Simulation summary

- KLiBi2S4 [No. 166]: hybrid DFT (HSE06) calculated electronic band gap 2.11 eV
- Sc6In2O [No. 164]: r²SCAN+rVV10 cell volume per atom 19.9 Å^3/atom
- CaCu3Ga2 [No. 191]: r²SCAN+rVV10 total magnetic moment per atom 0.00 μ_B/atom
- chalcopyrite CdGeP2 [No. 122]: hybrid DFT (HSE06) calculated electronic band gap 1.59 eV; vs lab value: band gap 1.8 eV
- Mo3N2 [Immm]: DFT (r2SCAN) B0 341 GPa
- YHf3N4 [No. 194]: DFT (PBEsol) shear modulus μ 163 GPa, tensile modulus 401 GPa
- pyrite-type CdSe2 [No. 205], gap: HSE06, wavelength: 589, thickness: 500: r²SCAN+rVV10 calculated EP at the smallest direct gap 0.02 eV
- Gd3LuMo6O24 [No. 1]: DFT (r2SCAN) calculated density 5.79 g/cm³, energy relative to competing phases 3 meV per atom, cohesive energy 6.18 eV atom⁻¹
- SrHgS2 [No. 12]: HSEsol calculated lowest direct bandgap 3.72 eV, calculated density 4.90 g/cm³
- spinel ZnGa2O4: hybrid DFT (HSE06) calculated lowest direct bandgap 4.63 eV
- AgZnGaTe3 [C2221], (110) surface: the study of adsorption in HSE06+D4 (starting from r²SCAN's structures) HSE06-D4 Ead of S 0.46 eV
- Mg3ZnO4 [No. 221]: hybrid DFT (HSE06) Nv*K* (electrons, HSE06) 1, HSE06 electron effective mass along the lightest direction 0.31 m_e, maximum eigenvalue of the electron effective mass tensor at the HSE06 level 0.31 m_e, assured electron Fermi-surface complexity factor Nv*K* at the HSE06 level 1, assured DOS mass md* for electrons from HSE06 0.30 m_e, smallest vertical energy difference, up to 5 eV, between the electron band and the next band near the conduction band edge in HSE06 3.91 eV
- BaGeO3 [No. 19]: hybrid DFT (HSE06) calculated electronic band gap 5.49 eV
- Ta2Se [No. 164], (0001) face: vdW-DF-cx electron work function 5.20 eV
- Au2S [No. 224]: DD-r²SCANH with spin-orbit coupling smallest vertical gap relative to the band gap Eg, both from DD-r2SCANH 0.00 eV
- Pu2O2Te [No. 139]: DFT (r2SCAN) B0 74 GPa